Calculated properties

| Crystal | Symmetry | Case | Functional | Result |
|---|---|---|---|---|
| KLaRuO4 | I4mm | +4.5% biaxial strain in the (001) plane | SevenNet-0 (machine-learned potential) | atomic volume 15.0 Å3/atom |
| CoRh₂O₄ | Fd3̄m | - | PBEsol+U | calculated band gap 0.73 eV |